We ran GGA-PBEsol on SrYCo$_4$C$_4$ (F222, no. 22) and found that its maximum distance from C to its first-shell neighbors is 1.974 Å.

When Si$_5$C$_3$Ge$_2$ (Imm2, no. 44) (at a pressure of 1.5 GPa) is calculated with DFT-LDA, the maximum distance from C to its first-shell neighbors is 1.981 Å and the relative volume change is -1.149 %.

We ran GGA-PBEsol on Nb$_6$CP$_5$ (P2/m, no. 10) (at a pressure of 9 GPa) and found that its maximum distance from C to its first-shell neighbors is 2.214 Å and its relative volume change is -4.264 %.

We ran GGA-PBE on Al$_8$C$_3$Si$_3$ (Cm, no. 8) (biaxial ε$_∥$ = +2%, (001) plane) and found that its maximum distance from C to its first-shell neighbors is 2.178 Å and its relative change in the (001) interplanar spacing is -1.179 %.

When GeSiCSn (Pmm2, no. 25) (at a pressure of 4.5 GPa) is calculated with GGA-PBEsol, the maximum distance from C to its first-shell neighbors is 1.883 Å and the relative volume change is -4.199 %.

When Ti2NbCN2 (Amm2) (-1% biaxial strain in the (100) plane) is calculated with r2SCAN meta-GGA, the maximum distance from C to its first-shell neighbors is 2.175 Å and the relative change in the (100) interplanar spacing is 0.382 %.

We ran r2SCAN meta-GGA on Ti8CN7 (Cmmm) (+2% biaxial strain in the (001) plane) and found that its maximum distance from C to its first-shell neighbors is 2.141 Å and its relative change in the (001) interplanar spacing is -0.830 %.

We ran r2SCAN meta-GGA on NbMoC$_2$ (Pmm2, no. 25) (biaxial ε$_∥$ = +0.5%, (001) plane) and found that its maximum distance from C to its first-shell neighbors is 2.274 Å and its relative change in the (001) interplanar spacing is -0.333 %.

We ran GGA-PBEsol on Hf$_2$TiC$_3$ (P2/m, no. 10) (biaxial ε$_∥$ = -2.4%, (001) plane) and found that its maximum distance from C to its first-shell neighbors is 2.279 Å and its relative change in the (001) interplanar spacing is 1.397 %.

When GeSi3C4 (Cm) (+1% biaxial strain in the (001) plane) is calculated with GGA-PBE, the maximum distance from C to its first-shell neighbors is 1.941 Å and the relative change in the (001) interplanar spacing is -0.371 %.

We ran GGA-PBEsol on Ge$_5$SnSiC$_5$ (Pm, no. 6) (+1% uniaxial deformation along [010]) and found that its maximum distance from C to its first-shell neighbors is 2.098 Å and its ⟨ε$_⊥$⟩ is -0.149 %.

When Zr$_3$MoC$_4$ (C2/m, no. 12) (+4.5% uniaxial deformation along [001]) is calculated with GGA-PBEsol, the maximum distance from C to its first-shell neighbors is 2.417 Å and the ⟨ε$_⊥$⟩ is -0.951 %.

We ran GGA-PBEsol on Si$_7$C$_3$ (Imm2, no. 44) (at a pressure of 4 GPa) and found that its maximum distance from C to its first-shell neighbors is 1.954 Å and its relative volume change is -2.932 %.

When ordered Hf$_{0.75}$Ti$_{0.25}$C (Pmmm, no. 47) (biaxial ε$_∥$ = -1%, (001) plane) is calculated with GGA-PBEsol, the maximum distance from C to its first-shell neighbors is 2.304 Å and the relative change in the (001) interplanar spacing is 0.541 %.

When Si$_7$C$_9$ (Pmm2, no. 25) (at a pressure of 1.5 GPa) is calculated with r2SCAN+rVV10, the maximum distance from C to its first-shell neighbors is 1.713 Å and the relative volume change is -3.587 %.

We ran DFT-LDA on Ti$_4$CN$_3$ (Pmmm, no. 47) (biaxial ε$_∥$ = -1%, (010) plane) and found that its maximum distance from C to its first-shell neighbors is 2.104 Å and its relative change in the (010) interplanar spacing is 0.496 %.

When Ta2VC3 (Immm) (+1.2% biaxial strain in the (100) plane) is calculated with GGA-PBEsol, the maximum distance from C to its first-shell neighbors is 2.226 Å and the relative change in the (100) interplanar spacing is -0.712 %.

When Ta$_2$W$_2$CN$_3$ (Imm2, no. 44) (+1.2% uniaxial deformation along [100]) is calculated with r2SCAN meta-GGA, the maximum distance from C to its first-shell neighbors is 2.228 Å and the ⟨ε$_⊥$⟩ is -0.233 %.

When VTa$_2$NbC$_4$ (Pmm2, no. 25) is calculated with r2SCAN meta-GGA, the maximum distance from C to its first-shell neighbors is 2.253 Å.